Calculated properties

SmBO3 in P-1 was studied in r2SCAN, where its incompressibility equals 86 GPa.
Ti2AuZn6 in Cmmm was studied in r2SCAN, where its electronic density of states N(EF) with SO coupling equals 0.48 per eV per atom.
Within r2SCAN+U, BaSr2VF8 in P2/m is found to have an energy above the hull (EAH) of 83 meV per atom and a density ρ of 4.48 g/cm³.
Within r2SCAN+rVV10, 1T''-NbTe2 is found to have a N(EF) of 0.36 per eV per atom.
Within r2SCAN, Ba3SrGe2 in Ibam is found to have an incompressibility of 20 GPa.
Within HSE06, CaGeWO6 in P-31c is found to have a theoretical band-gap energy of 4.14 eV.
Within r2SCAN, Hf5NiSb3 in P63/mcm is found to have a perceptual lightness L* of 77, a colour parameter a* of -1, a yellowness (b*) of 5 and a chroma in the CIE L*a*b* colour space of 5.
Within r2SCAN with spin–orbit coupling, KLiZrCl6 in P-31c is found to have an electronic band gap at the r2SCAN+SOC level of 4.20 eV.
Within r2SCAN, Zn11RhLa in C2/m is found to have a main component Vzz of the EFG tensor at La of -9.59 ×10²¹ V/m², an electric field gradient asymmetry η at the lanthanum nucleus of 0.84, a magnitude of the La quadrupole coupling constant of 47.8 MHz, a La NQR frequency ν_NQR (highest line) of 9.46 MHz, a main component Vzz of the EFG tensor at Rh of -1.57 ×10²¹ V/m² and an electric field gradient asymmetry η at the rhodium nucleus of 0.05.
Within r2SCAN+rVV10, HgPuS2O8 in C2/m is found to have a N(EF) of 0.15 per eV per atom.
Within HSE06, IrPtCoO6 in P-31c is found to have a theoretical band-gap energy of 0.46 eV.
Within r2SCAN, RhY3O6 in R-3 is found to have an effective hole mass parallel to the ab plane of 5.6 mₑ and a hole effective mass along the c axis of 8.7 mₑ.
Within r2SCAN, HoFeGe2 in P21/m is found to have a plasma frequency of 2.88 eV, an rms electron group velocity at EF of 3.49 ×10⁵ m/s, a ρ0 × λ of 22.0 ×10⁻¹⁶ Ω m², a smallest principal plasma frequency of 1.86 eV, a highest plasma frequency ωp in any direction of 3.88 eV and a resistivity × MFP along the best axis of 12.2 ×10⁻¹⁶ Ω m².
Within r2SCAN, Y5HfN6 in C2/m is found to have an Y 4d projected DOS at the Fermi level (states/eV per Y atom) of 0.20, a Hf 5d projected DOS at the Fermi level (states/eV per Hf atom) of 0.19 and a N 2p projected DOS at the Fermi level (states/eV per N atom) of 0.041.
Within r2SCAN+U+rVV10 shifted to the HSE06 gap, Mn2RbCs2Br7 in I4/mmm is found to have a direct optical absorption onset E_onset at 1 μm⁻¹ of 4.82 eV, a theoretical blueshift of the absorption onset from the bandgap of 0.38 eV, a direct optical absorption onset E_onset at 10 μm⁻¹ of 5.07 eV, a direct contribution to the absorption coefficient at 589 nm of 0.00 per μm and an ideal solar cell efficiency for a 0.5 μm thick absorber with direct absorption only of 0.0 %.
Within r2SCAN, NaGeNbO5 in P2_1/c is found to have a magnitude of the Ge quadrupole coupling constant of 9.68 MHz, a Ge NQR frequency ν_NQR (highest line) of 1.48 MHz, a main component Vzz of the EFG tensor at Nb of 4.31 ×10²¹ V/m², an electric field gradient asymmetry η at the niobium nucleus of 0.55, a magnitude of the Nb quadrupole coupling constant of 33.3 MHz and a Nb NQR frequency ν_NQR (highest line) of 5.42 MHz.
Within r2SCAN, Ga2Mo3Ti3 in R32 is found to have a site-projected magnetic moment of Ti of 0.14 μ_B and a site-projected magnetic moment of Mo of -0.04 μ_B.
Within r2SCAN+rVV10, In2MgSe4 in I-42m is found to have an energy above the hull (EAH) of 13 meV per atom, an E_coh per atom of 3.46 eV per atom and a density ρ of 4.82 g/cm³.
Within r2SCAN, Nb4RhPt3 in P4/mmm is found to have a N(EF) of 0.66 per eV per atom.
Ru4YAs12 in Im-3 was studied in r2SCAN, where its main component Vzz of the EFG tensor at Y equals 0.00 ×10²¹ V/m², its main component Vzz of the EFG tensor at Ru equals 7.73 ×10²¹ V/m², its electric field gradient asymmetry η at the ruthenium nucleus equals 0.00, its magnitude of the Ru quadrupole coupling constant equals 86.0 MHz, its Ru NQR frequency ν_NQR (highest line) equals 25.8 MHz and its main component Vzz of the EFG tensor at As equals -14.2 ×10²¹ V/m².
La4Ag2InAl in R-3m was studied in r2SCAN, where its average La Bader charge equals 1.25 e, its average Ag Bader charge equals -1.06 e, its average In Bader charge equals -1.41 e and its average Al Bader charge equals -1.45 e.
Within r2SCAN, ErSi2 in P6/mmm is found to have a N(EF) of 0.60 per eV per atom.
Within r2SCAN, BaYF5 in C2/c is found to have a theoretical Eg (direct) of 7.22 eV.
Within r2SCAN, NaYSe2O6 in Pna2_1 is found to have an Y 4d electron count per atom (filled states) of 1.1, an occupied Y 4d band center relative to the valence band maximum of -3.30 eV, a Se 4p electron count per atom (filled states) of 2.1, an occupied Se 4p band center relative to the valence band maximum of -4.80 eV, an O 2p electron count per atom (filled states) of 4.9 and an occupied O 2p band center relative to the valence band maximum of -2.55 eV.